Calculated properties

| Crystal | Symmetry | System | Theory | E(+3/+4) - E$_{VBM}$ [eV] | E$_{CBM}$ - E(+3/+4) [eV] | E(+2/+3) - E$_{VBM}$ [eV] | E$_{CBM}$ - E(+2/+3) [eV] | E(+1/+2) - E$_{VBM}$ [eV] | E$_{CBM}$ - E(+1/+2) [eV] |
|---|---|---|---|---|---|---|---|---|---|
| monoclinic Mo$_2$HfO$_8$ | C2/c | Hf self-interstitial (Hf$_{\mathrm{i}}$) | r2SCAN with HSE06 band edges | 2.70 | 1.67 | 2.74 | 1.64 | 3.22 | 1.16 |